Calculated properties

α-cristobalite SiO2(101) with 4.9 single silanols per nm², band of the symmetric Si-C stretch of CH3 bonded to Si (mixed with the symmetric Si-O stretch of O bonded to two Si; one mode per cell) at the reacting site before the step O-SiMe3* + ZrCl4 → O-ZrCl3* + SiMe3Cl (earlier: SiMe3(NMe2) binds at O-H and loses NMe2 as HNMe2), 1.6 nm² cell by r2SCAN+rVV10 => mean length of the bonds involved in the stretch 1.860 Å, Cartesian force constant of the bonded pair projected onto the bond axis 15.3 eV/Å²
NH2/NH-terminated β-Si3N4(0001) (6.0 NH2 nm⁻², 6.0 NH nm⁻²), band of the Si-N stretch of NH2 bonded to Si (mixed with the rock of CH3 bonded to Si; one mode per cell) at the reacting site after the step N-H* + SiMe3Cl → N-SiMe3* + HCl, lateral cell size 1.5 nm² by r2SCAN+rVV10 (remark: the product may have lower forms) => mean length of the bonds involved in the stretch 1.722 Å, Cartesian force constant of the bonded pair projected onto the bond axis 20.7 eV/Å², relative contribution of the named vibration to the band 39 %
amorphous InGaZnO4 with 6.9 OH/nm², band of the Mo-O stretch of O bonded to Mo (the lower in wavenumber of 2 such; one mode per cell) at the reacting site after the step O-H* + O-MoO2Cl* → (O)2MoO2* + HCl (earlier: MoO2Cl2 binds at O-H and loses Cl as HCl), lateral cell size 1.2 nm² by DFT-PBEsol (remark: one small patch, and a learned potential made the glass; the product may have lower forms) => mean length of the bonds involved in the stretch 1.735 Å
clean Mo(110), band of the C-H stretch of CH3 bonded to Ga and Mo (the lower in wavenumber of 2 such; one mode per cell) at the reacting site after the step GaMe3 → GaMe2* + Me*, lateral cell size 1.1 nm² by rev-vdW-DF2 (remark: the product may have lower forms) => mean length of the bonds involved in the stretch 1.116 Å
(0001)-oriented hexagonal La2O3 with a hydroxylated surface (OH coverage: 10.0 nm⁻²), band of the symmetric La-O stretch of OH bonded to Hf and two La (mixed with the skeletal bend at Hf bonded to three Cl and three O; one mode per cell) at the reacting site after the step O-H* + HfCl4 → O-HfCl3* + HCl, lateral cell size 1.2 nm² by DFT-PBEsol (remark: one of several forms of this termination; the product may have lower forms) => mean length of the bonds involved in the stretch 2.507 Å
clean Pt(111), band of the symmetric Pt-O stretch of O bonded to three Pt (one mode per cell) at the reacting site after the step MoO2Cl2 → MoOCl2* + O*, lateral cell size 1.1 nm² by DFT-PBEsol (remark: the product may have lower forms) => mean length of the bonds involved in the stretch 2.033 Å
hydroxylated monoclinic HfO2(-111) slab carrying 2.3 bridging and 2.3 terminal OH groups per square nanometer, band of the Ta-O stretch of O bonded to Hf and Ta (one mode per cell) at the reacting site after the step O-H* + TaCl5 → O-TaCl4* + HCl, lateral cell size 1.3 nm² by DFT-PBEsol (remark: the product may have lower forms) => mean length of the bonds involved in the stretch 1.820 Å
hydroxylated alpha-Al2O3 (0001) carrying 15.3 × 10¹⁴ bridging OH/cm², band of the symmetric Ru-C stretch of C bonded to O and Ru (mixed with the skeletal bend at C bonded to O and Ru; one mode per cell) at the reacting site after the step Ru(chd)(CO)3 → Ru(chd)(CO)2* + CO (chd = 1,3-cyclohexadiene), lateral cell size 1.4 nm² by r2SCAN+rVV10 (remark: the product may have lower forms) => mean length of the bonds involved in the stretch 1.873 Å, Cartesian force constant of the bonded pair projected onto the bond axis 11.6 eV/Å², relative contribution of the named vibration to the band 62 %
bare Ir(111), band of the Mo-Cl stretch of Cl bonded to Mo (one mode per cell) at the reacting site before the step MoO2Cl* → MoO2* + Cl* (earlier: MoO2Cl2 dissociates at its bond to Cl), 1.0 nm² cell by r2SCAN+rVV10 => mean length of the bonds involved in the stretch 2.256 Å, Cartesian force constant of the bonded pair projected onto the bond axis 14.6 eV/Å², relative contribution of the named vibration to the band 78 %
(2×2)-O/Ru(0001), 0.25 ML in hcp hollow sites, band of the Ru-C stretch of CH3 bonded to Ru (one mode per cell) at the reacting site after the step Pt(MeCp)Me3 → Pt(MeCp)Me2* + Me*, lateral cell size 1.0 nm² by rev-vdW-DF2 (remark: the product may have lower forms) => mean length of the bonds involved in the stretch 2.146 Å
Si(111) slab bearing a single chemisorbed OH on every top-layer atom, band of the antisymmetric Si-O stretch of O bonded to two Si (one mode per cell) at the reacting site after the step O-H* + SiMe3(NMe2) → O-SiMe3* + HNMe2, lateral cell size 1.2 nm² by DFT-PBEsol (remark: an idealized termination; the product may have lower forms) => mean length of the bonds involved in the stretch 1.648 Å